Calculations on gaseous RuMeF2⁺ (quintet, cation of: difluoro(methyl)ruthenium) with PBE0-D3(BJ)//ωB97X-D3(BJ) (remark: the singlet is spin-contaminated, so the true gap may differ much; a ground state's spin is unsure) yield an electronic energy of the singlet relative to the quintet of 0.53 eV.